Computed values

formula	space group	case	functional	remark	result
Mg5PdIn2	I4/mmm	-1% biaxial strain in the (001) plane	r²SCAN	-	lattice parameter a 6.144 Å; lattice parameter c 8.446 Å; volumetric mass density 4.766 g/cm³; mean nearest-neighbour distance 3.030 Å; minimum first-shell coordination distance d<sub>min</sub> of Mg 3.030 Å; maximum distance from Mg to its first-shell neighbors 3.072 Å
Gd2AuAs3	Pnma	-	PBE+U	-	lattice parameter a 8.076 Å; b 4.210 Å; lattice parameter c 16.27 Å
Sn<sub>4</sub>S<sub>3</sub>Te	Cmmm	under 6 GPa	r²SCAN	-	lattice parameter a 8.116 Å; b 11.55 Å; lattice parameter c 4.108 Å; volumetric mass density 6.025 g/cm³; mean nearest-neighbour distance 2.836 Å; minimum first-shell coordination distance d<sub>min</sub> of Te 2.987 Å
HfNiSi<sub>3</sub>	P2/m	-	r²SCAN	-	lattice parameter a 3.876 Å; b 3.767 Å; lattice parameter c 10.25 Å; volumetric mass density 7.266 g/cm³; mean nearest-neighbour distance 2.314 Å; β (conventional cell) 100.9 °
Ru<sub>4</sub>Rh<sub>2</sub>NiAl<sub>7</sub>	C2/m	under 9 GPa	r²SCAN	-	lattice parameter a 12.40 Å; b 4.136 Å; lattice parameter c 8.770 Å; volumetric mass density 8.136 g/cm³; mean nearest-neighbour distance 2.506 Å; minimum first-shell coordination distance d<sub>min</sub> of Ru 2.496 Å
TlCrF<sub>6</sub>	R-3	(0001)-plane biaxial strain: +1.5%	GGA-PBEsol	-	lattice parameter a 5.191 Å; lattice parameter c 14.05 Å; volumetric mass density 5.625 g/cm³; mean nearest-neighbour distance 1.933 Å; minimum first-shell coordination distance d<sub>min</sub> of F 1.895 Å; maximum distance from F to its first-shell neighbors 1.895 Å
Ti<sub>2</sub>In<sub>3</sub>	P4/m	-	r²SCAN	-	lattice parameter a 6.765 Å; lattice parameter c 4.313 Å; volumetric mass density 7.407 g/cm³; mean nearest-neighbour distance 2.903 Å
HfFeBC	P4/nmm	(001)-plane biaxial strain: +3%	GGA-PBEsol	not the ground state	lattice parameter a 3.388 Å; lattice parameter c 7.490 Å; volumetric mass density 9.934 g/cm³; mean nearest-neighbour distance 1.832 Å; minimum first-shell coordination distance d<sub>min</sub> of Hf 2.162 Å; maximum distance from Hf to its first-shell neighbors 2.404 Å